## a-HfO2 slab with 6.7 surface OH per nm², ZrCl4 adsorbed on a full inhibitor layer of (dimethylamino)trimethylsilane (bound by SiMe3(NMe2) + H* → SiC3H9* + C2H7N; 2.5 per nm²), less one molecule per cell,, supercell area 1.19 nm², p_gas = 10 Pa
transition-state theory on rev-vdW-DF2//r2SCAN+rVV10 results
remark: not checked against measurements; one patch of a glass that a learned potential made; with estimated vibrations
log10 θ_mol,eq (fractional, non-reactive) at 250 °C: 0.0